DFT results

Formula	Space group	Theory	Result
Ba2CrO5	I4mm	r²SCAN	5p-projected electron count per Ba site in the occupied bands 5.9; barycentre of the filled part of the Ba 5p band referenced to the valence band edge E_v -10.84 eV; 3d-projected electron count per Cr site in the occupied bands 3.9; barycentre of the filled part of the Cr 3d band referenced to the valence band edge E_v -4.21 eV; 2p-projected electron count per O site in the occupied bands 4.9; barycentre of the filled part of the O 2p band referenced to the valence band edge E_v -2.28 eV
Lu2WO6	P212121	r²SCAN	5d-projected electron count per Lu site in the occupied bands 1.1; barycentre of the filled part of the Lu 5d band referenced to the valence band edge E_v -2.87 eV; 4f-projected electron count per Lu site in the occupied bands 14; barycentre of the filled part of the Lu 4f band referenced to the valence band edge E_v -1.67 eV; 5d-projected electron count per W site in the occupied bands 3.0; barycentre of the filled part of the W 5d band referenced to the valence band edge E_v -4.33 eV
Cu2Ti2Zn2Zr	C2/m	r²SCAN	3d-projected electron count per Zn site in the occupied bands 9.9; occupied Zn 3d band center relative to the Fermi level -7.14 eV
C5H3Br2Cl2HgN	P2_1/c	r2SCAN+rVV10	1s-projected electron count per H site in the occupied bands 0.7; barycentre of the filled part of the H 1s band referenced to the valence band edge E_v -6.00 eV; 4p-projected electron count per Br site in the occupied bands 5.5; barycentre of the filled part of the Br 4p band referenced to the valence band edge E_v -1.26 eV; 3p-projected electron count per Cl site in the occupied bands 5.0; barycentre of the filled part of the Cl 3p band referenced to the valence band edge E_v -2.98 eV
AgBiSr2	P4/mmm	r2SCAN+rVV10	4d-projected electron count per Ag site in the occupied bands 9.9; occupied Ag 4d band center relative to the Fermi level -4.62 eV; 6s-projected electron count per Bi site in the occupied bands 1.9; occupied Bi 6s band center relative to the Fermi level -10.50 eV; 6p-projected electron count per Bi site in the occupied bands 4.7; occupied Bi 6p band center relative to the Fermi level -1.86 eV
LaFe2SiB	I4mm	r²SCAN	5d-projected electron count per La site in the occupied bands 2.2; occupied La 5d band center relative to the Fermi level -2.66 eV; 4f-projected electron count per La site in the occupied bands 0.2; occupied La 4f band center relative to the Fermi level -1.82 eV; 3d-projected electron count per Fe site in the occupied bands 6.8; occupied Fe 3d band center relative to the Fermi level -2.59 eV
CuGaIrSr	R3m	r²SCAN	4p-projected electron count per Ga site in the occupied bands 2.6; occupied Ga 4p band center relative to the Fermi level -3.22 eV
Ga8Ni3Zr3	C2/m	r²SCAN	4d-projected electron count per Zr site in the occupied bands 3.1; occupied Zr 4d band center relative to the Fermi level -2.41 eV; 3d-projected electron count per Ni site in the occupied bands 8.9; occupied Ni 3d band center relative to the Fermi level -2.11 eV; 4s-projected electron count per Ga site in the occupied bands 1.0; occupied Ga 4s band center relative to the Fermi level -7.23 eV